[HSE06 hybrid DFT] rock-salt magnesium oxide, titanium-hydrogen pair (Ti_Mg–H_i) (remark: shallow levels aren't counted): highest stable charge = 3 e, lowest stable charge = -1 e
[r²SCAN+rVV10] Al2SnTe (101) surface (I-42d, tetragonal), terminated by a half-occupied layer of Al, with Te beneath, from the bulk band edges: electron affinity = 3.76 eV
[r2SCAN meta-GGA] Ba2Y2O5 (010) surface (C2/m, monoclinic), Ba2Y2O5-terminated, with Ba2Y2O5 beneath: surface energy = 0.86 J/m²
[HSE06 hybrid DFT] C4H8K2N4NiO10 (001) surface (P21/c, monoclinic), terminated by H (out of H2ON), with HO, a half-occupied layer of O, a half-occupied layer of O, N, K, HON (out of H2ON) and C beneath, from the bulk band edges: ionization potential = 5.95 eV
[HSE06 hybrid DFT] ZrMo2O8 (Pmn21), (110) surface, ending in O over O, O and Mo, from the bulk band edges: electron affinity = 5.50 eV
[r²SCAN+U] TiTa3O6 (11-20) surface (R-3, rhombohedral), O-terminated, with O (out of TaO2), TaO (out of TaO2) and TaO beneath: outer atoms move out from slab middle (O) = -0.14 Å
[HSE06 hybrid DFT] CuAlTeS (110) surface (I212121, orthorhombic), CuAlTe2-terminated, with CuAlS2 beneath, from the bulk band edges: electron affinity = 4.06 eV
[r²SCAN with HSE06 band edges] 24R-silicon carbide, interstitial lithium (Li_i), in the growth regime where the defect forms most readily: formation energy with Fermi level at valence band top (charge +1) = -0.10 eV, formation energy with Fermi level at valence band top (charge 0) = 2.44 eV
[r2SCAN meta-GGA] Y2O2(CN2) (P63/mmc), (0001) surface, ending in O over Y: empty surface states below conduction bottom = 0.16 eV, tensile surface stress averaged over directions = 4.6 N/m
[r2SCAN meta-GGA] SrAg2Si2 (001) surface (I4/mmm, tetragonal), terminated by a half-occupied layer of Ag, with Si beneath: surface energy = 1.22 J/m²
[HSE06 hybrid DFT] germanium dioxide (P42/mnm, tetragonal), F_i migration, rutile, q=+1: migration barrier (along [1 -1 0]) = 1.88 eV
[r2SCAN meta-GGA] Heusler Ni2ZrSn, neutral nickel vacancy defect (Vac_Ni), nickel-rich environment: unrelaxed formation energy = 0.25 eV, change of net moment = 0.0 μB
[HSE06 hybrid DFT] Na3SbO3 (110) surface (I-43m, cubic), terminated by 2 Na, with 2 O beneath, from the bulk band edges: electron affinity = 0.38 eV
[r2SCAN meta-GGA] Ba5Ru2O9(O2) (C2/c), (010) surface, ending in Ba (out of Ba3Ru2) over O, 4 O, Ba2Ru2 (out of Ba3Ru2) and 2 O: moment within spheres of topmost atoms (Ru) = 1.37 μB
[r²SCAN+rVV10 with HSE06 band edges] K8At5Br3 (R-3m, rhombohedral), strontium on the potassium site (Sr_K), Wyckoff position 6c at (0, 0, 0.26), growth conditions giving the defect its lowest formation energy: formation energy with Fermi level in mid gap = -1.36 eV
[r²SCAN with HSE06 band edges] Mg2AsN3 (Cmc21, orthorhombic), nitrogen-on-arsenic antisite defect (N_As): unpaired electrons (charge -2) = 0.00